Simulation summary

Within PET-MAD-S 1.6 (machine-learned potential), Bi₂CaSrLi₂ (P3̄m1) is found to have a lowest optical phonon frequency at Γ (imaginary shown as negative) of 60.74 cm⁻¹.
Within PET-MAD-S 1.6 (machine-learned potential), PbBaSe₂ (R3̄m) is found to have an incompressibility of 44 GPa.
RhSrSi₆ (P4/mmm) was studied in r²SCAN, where its density equals 4.326 g/cm3, its avg. NN distance rNN equals 2.553 angstrom, its a-axis length equals 4.393 angstrom, its c-axis length equals 7.140 angstrom and its mean distance between the Si site and its first-shell neighbors equals 2.697 angstrom.
Within r²SCAN, Be₂CaBa₃N₄ (Amm2) is found to have a hole conductivity effective mass (directional harmonic mean) of 0.747 mₑ and a maximum phonon frequency at Γ (simulation cell) of 1239 cm⁻¹.
Be2SnPbSb4 (I-4) was studied in HSEsol, where its V/N equals 28 Å3/atom.
Within LDA, AgCs₃Te (P6₃/m) (-1.5% uniaxial strain along [0001]) is found to have a total energy per atom referenced to zero strain of 1.052 meV atom⁻¹ and an applied uniaxial stress (σ > 0 for tension) of -0.534 GPa.
GeSb₄Se₇ (P3̄m1) was studied in optPBE-vdW, where its V/N equals 28 Å3/atom.
Within HSE, Li₂RuSc₃ (P4/mmm) (remark: doubtful) is found to have a maximum phonon frequency at Γ (simulation cell) of 339.4 cm⁻¹.
Sn₃CuBa (I4mm) was studied in GGA-PBEsol, where its density of electronic states g(E) within roughly 0.4 eV on either side of the Fermi level equals 0.303 states/eV per atom.
Within LDA, AlGa₂As₃ (P31m) is found to have a calculated energy gap of 0.7 eV.
AlIrOsTi (F4̄3m) was studied in PET-OMAD-S (machine-learned potential), where its VRH shear modulus G equals 127.4 GPa, its Hill-averaged Young's modulus equals 323.3 GPa, its single-crystal elastic constant C11 equals 386.5 GPa, its single-crystal elastic constant C12 equals 155.6 GPa, its single-crystal elastic constant C44 equals 136.1 GPa and its VRH Poisson's ratio equals 0.268.
BiKF₄ (I4₁/amd) was studied in HSE, where its incompressibility equals 64 GPa.
Within HSE, BiSbV₂O₈ (P2) is found to have a V/N of 17 Å3/atom.
ScPtAs (F-43m) was studied in TM, where its V/N equals 19 Å3/atom.
Within BLYP, LaAl₂Ca (Fm3̄m) (remark: without LO-TO splitting) is found to have a highest phonon wavenumber at q = 0 (without LO–TO splitting) of 187 cm⁻¹.
FeTaO4 (I-4m2) (-3.6% biaxial strain in the (001) plane) was studied in GGA-PBEsol, where its V/N equals 12 Å3/atom.
CuRhMo₃Ti₃ (R3) was studied in HSE, where its V/N equals 15 Å3/atom.
AuLaSO₂ (P2₁) (-3.6% biaxial strain in the (001) plane) was studied in r²SCAN, where its calculated smallest valence-to-conduction band gap at the same k-point equals 1.688 eV.
Within GGA-PBEsol, KAg2VO4 (I-42m) is found to have a CBM effective mass of 1.05 mₑ.
CuZnSr₂As₂ (P6̄m2) was studied in PET-MAD-S 1.6 (machine-learned potential), where its incompressibility equals 52 GPa.
Within GGA-PBEsol, AlCsSeS (Ama2) (+1% uniaxial strain along [001], other dimensions held) is found to have a lowest optical phonon frequency at Γ (imaginary shown as negative) of 27.81 cm⁻¹, an average ε∞ of 3.512 and a long-wavelength refractive index n∞ averaged over polarisation directions of 1.874.
BiCdCaNa (F4̄3m) was studied in PBEsol+D3(BJ), where its formation energy equals -0.5 eV atom⁻¹.
Within HISS, ScV3O6 (R3) is found to have a largest atomic spin magnetic moment of 1.685 μ_B.
Within PET-OMat-S (machine-learned potential), Al₂Ga₂N₃P (Cmm2) is found to have a formation energy of -0.6 eV atom⁻¹.